Calculated properties

r2SCAN gives Mn<sub>7</sub>B<sub>3</sub> [P6<sub>3</sub>mc] a mean Bader atomic volume of manganese of 10.7 Å^3 and a mean Bader atomic volume of boron of 10.0 Å^3.
r2SCAN gives ScNiRu<sub>2</sub>C [P4/mmm] a mean Bader atomic volume of scandium of 9.8 Å^3, a mean Bader atomic volume of nickel of 11.9 Å^3, a mean Bader atomic volume of ruthenium of 16.8 Å^3 and a mean Bader atomic volume of carbon of 7.9 Å^3.
r2SCAN gives Sr2PdSi3 [Fmmm] a mean Bader atomic volume of strontium of 19.2 Å^3, a mean Bader atomic volume of palladium of 26.8 Å^3 and a mean Bader atomic volume of silicon of 24.6 Å^3.
r2SCAN+rVV10 predicts that Tl<sub>2</sub>AlCr<sub>2</sub>Te<sub>6</sub> [C2/m] has a mean Bader atomic volume of thallium of 30.8 Å^3, a mean Bader atomic volume of aluminum of 7.5 Å^3, a mean Bader atomic volume of chromium of 12.4 Å^3 and a mean Bader atomic volume of tellurium of 38.1 Å^3.
r2SCAN gives SrCa<sub>2</sub>LaCu [P4/mmm] a mean Bader atomic volume of strontium of 36.8 Å^3, a mean Bader atomic volume of calcium of 21.8 Å^3, a mean Bader atomic volume of lanthanum of 57.8 Å^3 and a mean Bader atomic volume of copper of 55.2 Å^3.
r2SCAN gives Sc<sub>2</sub>MnInC [P4/mmm] a mean Bader atomic volume of scandium of 11.2 Å^3, a mean Bader atomic volume of manganese of 15.3 Å^3, a mean Bader atomic volume of indium of 31.6 Å^3 and a mean Bader atomic volume of carbon of 15.1 Å^3.
r2SCAN+U predicts that NaAgPuCl<sub>5</sub> [C2/c] has a mean Bader atomic volume of sodium of 10.7 Å^3, a mean Bader atomic volume of silver of 23.9 Å^3, a mean Bader atomic volume of plutonium of 20.6 Å^3 and a mean Bader atomic volume of chlorine of 34.7 Å^3.
r2SCAN+rVV10 gives PaFrS₃ [#221] a mean Bader atomic volume of francium of 38.0 Å^3, a mean Bader atomic volume of protactinium of 18.8 Å^3 and a mean Bader atomic volume of sulfur of 30.3 Å^3.
r2SCAN predicts that Na<sub>2</sub>CaPd<sub>2</sub>O<sub>6</sub> [C2/m] has a mean Bader atomic volume of sodium of 8.4 Å^3, a mean Bader atomic volume of calcium of 10.8 Å^3, a mean Bader atomic volume of palladium of 11.5 Å^3 and a mean Bader atomic volume of oxygen of 14.6 Å^3.
r2SCAN gives Na<sub>2</sub>CaHfS<sub>4</sub> [P2/m] a mean Bader atomic volume of sodium of 9.3 Å^3, a mean Bader atomic volume of calcium of 12.7 Å^3, a mean Bader atomic volume of hafnium of 12.6 Å^3 and a mean Bader atomic volume of sulfur of 32.0 Å^3.
r2SCAN gives Y2Ag3MgSe6 [C2/m] a mean Bader atomic volume of silver of 20.3 Å^3, a mean Bader atomic volume of yttrium of 15.1 Å^3, a mean Bader atomic volume of magnesium of 6.5 Å^3 and a mean Bader atomic volume of selenium of 31.1 Å^3.
r2SCAN gives HfCr<sub>6</sub>Ge<sub>6</sub> [Amm2] a mean Bader atomic volume of hafnium of 14.8 Å^3, a mean Bader atomic volume of chromium of 11.5 Å^3 and a mean Bader atomic volume of germanium of 18.4 Å^3.
r2SCAN+U predicts that Sr<sub>6</sub>FeIr<sub>2</sub>O<sub>12</sub> [C2/m] has a mean Bader atomic volume of strontium of 16.4 Å^3, a mean Bader atomic volume of iron of 7.2 Å^3, a mean Bader atomic volume of iridium of 11.1 Å^3 and a mean Bader atomic volume of oxygen of 13.5 Å^3.
r2SCAN gives Li<sub>5</sub>YO<sub>4</sub> [P2/m] a mean Bader atomic volume of lithium of 3.0 Å^3, a mean Bader atomic volume of yttrium of 12.1 Å^3 and a mean Bader atomic volume of oxygen of 17.5 Å^3.
r2SCAN+U gives Mn<sub>2</sub>O<sub>3</sub>F [C2] a mean Bader atomic volume of manganese of 7.2 Å^3, a mean Bader atomic volume of oxygen of 11.5 Å^3 and a mean Bader atomic volume of fluorine of 11.1 Å^3.
r2SCAN gives Hf2TiNbO [P4/mmm] a mean Bader atomic volume of hafnium of 17.3 Å^3, a mean Bader atomic volume of titanium of 13.0 Å^3, a mean Bader atomic volume of niobium of 25.0 Å^3 and a mean Bader atomic volume of oxygen of 9.7 Å^3.
r2SCAN predicts that CsCl-type NiIn has a mean Bader atomic volume of nickel of 13.7 Å^3 and a mean Bader atomic volume of indium of 16.5 Å^3.
r2SCAN gives NdPS [Pnma] a mean Bader atomic volume of neodymium of 18.3 Å^3, a mean Bader atomic volume of phosphorus of 22.2 Å^3 and a mean Bader atomic volume of sulfur of 25.7 Å^3.
r2SCAN gives Pt<sub>3</sub>P<sub>2</sub> [C2/c] a mean Bader atomic volume of platinum of 17.3 Å^3 and a mean Bader atomic volume of phosphorus of 13.2 Å^3.
r2SCAN gives Zr11Rh4In9 [Cmmm] a mean Bader atomic volume of zirconium of 16.7 Å^3, a mean Bader atomic volume of rhodium of 22.8 Å^3 and a mean Bader atomic volume of indium of 24.9 Å^3.
r2SCAN gives MnPd3Ag2 [Cmmm] a mean Bader atomic volume of manganese of 11.1 Å^3, a mean Bader atomic volume of palladium of 17.0 Å^3 and a mean Bader atomic volume of silver of 15.8 Å^3.
r2SCAN+rVV10 predicts that Ra<sub>4</sub>TeI<sub>5</sub> [Immm] has a mean Bader atomic volume of radium of 35.4 Å^3, a mean Bader atomic volume of tellurium of 58.2 Å^3 and a mean Bader atomic volume of iodine of 57.2 Å^3.
r2SCAN+rVV10 predicts that Rb2MgBr4 [P21/m] has a mean Bader atomic volume of rubidium of 29.2 Å^3, a mean Bader atomic volume of magnesium of 6.2 Å^3 and a mean Bader atomic volume of bromine of 45.3 Å^3.
r2SCAN predicts that MoCo<sub>2</sub>Rh [Amm2] has a mean Bader atomic volume of molybdenum of 13.0 Å^3, a mean Bader atomic volume of cobalt of 11.2 Å^3 and a mean Bader atomic volume of rhodium of 14.8 Å^3.
r2SCAN+rVV10 gives U<sub>2</sub>H<sub>2</sub>BrCl<sub>3</sub> [P3m1] a mean Bader atomic volume of uranium of 20.0 Å^3, a mean Bader atomic volume of hydrogen of 7.2 Å^3, a mean Bader atomic volume of bromine of 33.5 Å^3 and a mean Bader atomic volume of chlorine of 29.3 Å^3.
r2SCAN+U predicts that α-PbNi(SeO<sub>3</sub>)<sub>2</sub> has a mean Bader atomic volume of lead of 21.2 Å^3, a mean Bader atomic volume of nickel of 8.9 Å^3, a mean Bader atomic volume of selenium of 14.7 Å^3 and a mean Bader atomic volume of oxygen of 13.0 Å^3.
r2SCAN predicts that Sr<sub>4</sub>Ni<sub>3</sub>C<sub>5</sub> [C2/m] has a mean Bader atomic volume of strontium of 19.3 Å^3, a mean Bader atomic volume of nickel of 19.4 Å^3 and a mean Bader atomic volume of carbon of 15.4 Å^3.
r2SCAN gives Mn3SnC [Pm-3m] a mean Bader atomic volume of manganese of 11.5 Å^3, a mean Bader atomic volume of tin of 22.7 Å^3 and a mean Bader atomic volume of carbon of 11.1 Å^3.
r2SCAN gives AgRuF<sub>5</sub> [C2/c] a mean Bader atomic volume of silver of 19.4 Å^3, a mean Bader atomic volume of ruthenium of 11.0 Å^3 and a mean Bader atomic volume of fluorine of 15.0 Å^3.
r2SCAN predicts that GdYbRh2B2N2 [P4mm] has a mean Bader atomic volume of gadolinium of 15.3 Å^3, a mean Bader atomic volume of ytterbium of 14.0 Å^3, a mean Bader atomic volume of rhodium of 15.9 Å^3, a mean Bader atomic volume of boron of 5.3 Å^3 and a mean Bader atomic volume of nitrogen of 15.2 Å^3.
r2SCAN+U gives SrFeO<sub>3</sub> [C222<sub>1</sub>] a mean Bader atomic volume of strontium of 15.9 Å^3, a mean Bader atomic volume of iron of 6.7 Å^3 and a mean Bader atomic volume of oxygen of 12.6 Å^3.
r2SCAN gives TaNb<sub>2</sub>Mn<sub>9</sub> [R-3m] a mean Bader atomic volume of tantalum of 18.0 Å^3, a mean Bader atomic volume of niobium of 16.0 Å^3 and a mean Bader atomic volume of manganese of 13.5 Å^3.